Simulation summary

the aq. reaction producing SiH(OH)(CH3)2 + H2 from SiH2(CH3)2 + H2O (undissociated solutes at 1 mol L⁻¹ in pure water, no explicit solvent molecules) was studied in DLPNO-CCSD(T)/CBS//B3LYP-D4 plus ωB97M-V/SMD solvation (remark: checked against only a few measurements), where its reaction free energy at 25 °C equals -71.5 kJ/mol.
Within ωB97M-V/C-PCM//B3LYP-D4, the aqueous reaction S(O)2(OH)(OOH) + H16Si10 (SMILES [SiH2]1[SiH]2[SiH2][SiH]3[SiH2][SiH]1[SiH2][SiH]([SiH2]2)[SiH2]3) → H2SO4 + H16OSi10 (SMILES O[Si]12[SiH2][SiH]3[SiH2][SiH]([SiH2][SiH]([SiH2]3)[SiH2]1)[SiH2]2) (undissociated solutes at 1 mol L⁻¹ in pure water, no explicit solvent molecules) (remark: checked against only a few measurements) is found to have a reaction free energy at 25 °C of -413.5 kJ/mol.
Within r2SCAN-D4/SMD//B3LYP-D4, the aqueous-phase conversion of H3PO4 and Si(OH)3(OSiF(OH)2) to Si(OH)3(OP(O)(OH)2) and SiF(OH)3 (undissociated solutes at 1 mol L⁻¹ in pure water, no explicit solvent molecules) (remark: checked against only a few measurements) is found to have a reaction free energy at 25 °C of 9.9 kJ/mol.
Within DLPNO-CCSD(T)/CBS//B3LYP-D4 plus ωB97M-V/SMD solvation, the aqueous reaction H3PO4 + AlCl2(AsH2)(H2O) → P(O)(OH)2(OAlCl2(H2O)) + AsH3 (undissociated molecules at 1 mol/L in pure water, no explicit solvent) (remark: checked against only a few measurements) is found to have a reaction free energy at 25 °C of -111.4 kJ/mol.
the aq. reaction producing GeF3(OOH) + Si(OH)4 from H2O2 + Si(OH)3(OGeF3) (undissociated solutes at 1 mol L⁻¹ in pure water, no explicit solvent molecules) was studied in LC-ωPBE-D3(BJ)/SMD//B3LYP-D4 (remark: checked against only a few measurements), where its reaction free energy at 25 °C equals 30.2 kJ/mol.
the aqueous-phase process Si(OH)2(CH3)(OSiH3) + H3PO4 → CH4 + Si(OH)2(OSiH3)(OP(O)(OH)2) (undissociated solutes at 1 mol L⁻¹ in pure water, no explicit solvent molecules) was studied in ωB97M-V/SMD//B3LYP-D4 (remark: checked against only a few measurements), where its reaction free energy at 25 °C equals -91.3 kJ/mol and its reaction energy (electronic, no ZPE or thermal corrections) equals -102.4 kJ/mol.
the aq. reaction producing CH4 + SiF2(OH)(ONH2) from SiF2(OH)(CH3) + NH2OH (undissociated solutes at 1 mol L⁻¹ in pure water, no explicit solvent molecules) was studied in r2SCAN-D4/SMD//B3LYP-D4 (remark: checked against only a few measurements), where its reaction free energy at 25 °C equals -74.9 kJ/mol.
Within ωB97M-V/SMD//B3LYP-D4, the aqueous reaction Si(CH3)(NH2)2(NHSiH3) + H2O2 → Si(CH3)(NH2)2(OOH) + SiH3(NH2) (undissociated molecules at 1 mol/L in pure water, no explicit solvent) (remark: checked against only a few measurements) is found to have a reaction free energy at 25 °C of -28.3 kJ/mol and a reaction energy (electronic, no ZPE or thermal corrections) of -21.4 kJ/mol.
Within ωB97M-V/SMD//B3LYP-D4, the aq. reaction producing HCl + Ge(OH)3(OGeH3) from HOCl + Ge(OH)3(GeH3) (undissociated solutes at 1 mol L⁻¹ in pure water, no explicit solvent molecules) (remark: checked against only a few measurements) is found to have a reaction free energy at 25 °C of -279.2 kJ/mol and a reaction energy (electronic, no ZPE or thermal corrections) of -283.5 kJ/mol.
Within ωB97M-V/C-PCM//B3LYP-D4, the aq. reaction producing SiF(OH)2(CH2OH) + SiH3(OH) from HF + Si(OH)2(CH2OH)(OSiH3) (undissociated solutes at 1 mol L⁻¹ in pure water, no explicit solvent molecules) (remark: checked against only a few measurements) is found to have a reaction free energy at 25 °C of -28.1 kJ/mol.
Within r2SCAN-D4/SMD//B3LYP-D4, the aqueous-phase reaction [Si(O)(OSiH3)3]⁻ + HF → [Si(O)F(OSiH3)2]⁻ + SiH3(OH) (undissociated solutes at 1 mol L⁻¹ in pure water, no explicit solvent molecules) (remark: checked against only a few measurements; the continuum hydrates HF too weakly; continuum solvation is poor at so high a charge) is found to have a reaction free energy at 25 °C of -39.2 kJ/mol.
the aq. reaction producing SiF3(OSiF3) + H2O from SiF3(SiF3) + H2O2 (undissociated solutes at 1 mol L⁻¹ in pure water, no explicit solvent molecules) was studied in LC-ωPBE-D3(BJ)/SMD//B3LYP-D4 (remark: checked against only a few measurements), where its reaction free energy at 25 °C equals -570.4 kJ/mol.